Q: What does binary-encounter-Bethe (BEB) theory on G0W0 levels//ωB97X-D3(BJ) give for gaseous TaMe2 (name: dimethyltantalum) (remark: not checked against measurements)?
A: The total electron-impact ionization cross section at 8 eV is 0.668 Å², the total electron-impact ionization cross section at 10 eV is 1.76 Å², the total electron-impact ionization cross section at 12 eV is 3.02 Å², the total electron-impact ionization cross section at 15 eV is 4.91 Å², the total electron-impact ionization cross section at 20 eV is 8.03 Å² and the total electron-impact ionization cross section at 30 eV is 11.7 Å².